First-principles data

orthorhombic Sn₂SSe in #38, nanosheet, 4 layers thick; rev-vdW-DF2 (remark: doubtful); electron effective mass m* 0.09 m_0
LaAc in P4/mmm; PET-OMat-S (machine-learned potential) (remark: doubtful: the cell and its end members may not have kept one structure); enthalpy of mixing ΔH_mix with respect to pure Fm-3m actinium and Fm-3m lanthanum 11.96 meV/atom
tetragonal Pb₅SeTe₄ in #139; r²SCAN; cell parameter a 4.578 Å; unit cell dimension c 32.31 Å
orthorhombic SiGe in #38, Co dopant on a Si site (Co_Si) (next to 4 Ge), -1.2% equibiaxial strain in (100) ∥ cubic {110}, replacing 1 in every 16; LDA (remark: doubtful: it includes the strain energy of another functional's geometry); substitutional energy 1.80 eV
rutile MnF₂, Cr dopant on a Mn site (Cr_Mn), 1/8 substitution; PBE; net spin magnetization integrated over the cell 1 μB; largest on-site spin moment 4.577 μB
BN, Ge substituting for N in a sheet, 1 in 16; LDA (remark: doubtful: it includes the strain energy of another functional's geometry); substitutional energy 8.68 eV
trigonal AlGaN₂(11-20) surface in #156, film thickness 4.7 Å; RPBE (remark: doubtful: it includes the strain energy of another functional's geometry); surface energy γ 1.90 J m⁻²
layered CoLiO₂(11-20) surface, film thickness 8.4 Å; PBEsol; vacuum work function 4.37 eV [experiment: CoLiO2 (R-3m): work function 4.36 eV (p-type)]
hexagonal perovskite NiRbCl₃, Cu dopant on a Ni site (Cu_Ni), 1/6 substitution; revPBE; net spin magnetization integrated over the cell 9 μB; largest on-site spin moment 1.433 μB
monoclinic WTa(100) surface in #10, film thickness 3.8 Å; PBE; surface energy γ 3.08 J m⁻²
monoclinic SnVS₂Se₂ in #6; PBE+D3(BJ); average spacing between neighboring layers 5.641 Å
W₃Te₂S₄, nanosheet; PBEsol (remark: doubtful: the cell and its end members may not have kept one structure); ΔE_mix vs. isostructural 2D WTe₂ and 2D WS₂ 6.819 meV/atom
C15 LaMg₂, Ag dopant on a Mg site (Ag_Mg), 1/16 substitution; PET-OMAD-S (machine-learned potential); substitutional energy -0.46 eV
bcc W(111) surface, film thickness 7.3 Å; EAM (force field); surface energy γ 2.97 J m⁻² [experiment: W (Im-3m): mean surface energy 2.8 J/m² (crystal-vapor)]
monoclinic GaIn₄Te₅(100) surface in #12, film thickness 12.4 Å; PBEsol; mean nearest-neighbour distance 2.941 Å; slab thickness d between the centres of the outermost atoms 11.37 Å; minimum interatomic distance 2.781 Å
tetragonal GaAlAg₂Te₄ in #82; WC (remark: doubtful: it includes the strain energy of another functional's geometry); excess enthalpy over a mechanical mixture of I-42d AgAlTe₂ and I-42d AgGaTe₂ 0.848 meV/atom